Simulation summary

r²SCAN gives RbFe3O5 (space group P-1) a ΔHf of -1.62 eV atom⁻¹. PBEsol gives LaSbF8 (space group Cccm) an average volume per atom of 20.4 Å³/atom. r²SCAN predicts that Lu3RhAg2Sn3 (space group P-62m) has a calculated density of 10.29 g/cm^3, a cohesive energy of 4.41 eV atom⁻¹ and a density of states at the Fermi level of 0.276 per eV per atom. AFQMC on cohesion (with the RPA's size correction) gives PbCdF6 (space group R-3) a cohesive energy from auxiliary-field quantum Monte Carlo of 3.42 eV atom⁻¹ and a proportion of the cohesion energy arising from correlation effects of 38 %.